DFT (PBEsol) run on α-cristobalite SiO2(101) slab bearing 4.9 single silanols (≡Si-OH) per square nanometer of surface, band of the Hf-O stretch of OH bonded to Hf (mixed with the bend of OH bonded to Hf; the higher in wavenumber of 2 such; one mode per cell) at the reacting site before the step Hf-O-H* + ZrCl4 → Hf-O-ZrCl3* + HCl (earlier: HfCl4 binds at O-H and loses Cl as HCl, then H2O replaces the grafted group's Cl with OH, releasing HCl (three times)), cell covering 1.6 square nanometres finished: average interatomic distance in the bonds that stretch = 1.993 Å